compound; symmetry; case; method; remark; highest-frequency Γ mode without LO–TO splitting [cm-1]
LiScF4; R-3m; -; SevenNet-0 (machine-learned potential); without LO-TO splitting; 470
cadmium(II) iodide; -; 2D form; SCAN; "doubtful: the result may have an error that comes from the set-up or the analysis; without LO-TO splitting"; 122
HfZr3S8; P-4m2; -; MACE-MPA-0 (machine-learned potential); without LO-TO splitting; 330
TaWS4; -; sheet, +1.5% biaxial strain in its plane; PBEsol; without LO-TO splitting; 395
Ba2HfPbO6; No. 123; -; PET-MAD-S 1.6+D3(BJ) (machine-learned potential); without LO-TO splitting; 709
rock-salt LaSb; Fm-3m; -; RPBE; without LO-TO splitting; 112
Sr2Pt5Mg5; No. 38; -; PET-OMAD-S (machine-learned potential); without LO-TO splitting; 382
CdZnTe2; No. 156; +1.5% uniaxial strain parallel to [11-20]; PBEsol; without LO-TO splitting; 175
Mg2PCl; R3m; +2.4% biaxial strain in the (0001) plane; PBE; without LO-TO splitting; 385
titanium orthosilicate; No. 65; -0.75% biaxial strain parallel to (010); rigid-ion Morse (force field); without LO-TO splitting; 966
CaAu2Si2; No. 139; -; SevenNet-l3i5 (machine-learned potential); without LO-TO splitting; 436
cubic perovskite lanthanum aluminum oxide; -; -1% uniaxial strain parallel to [110]; PBE; without LO-TO splitting; 658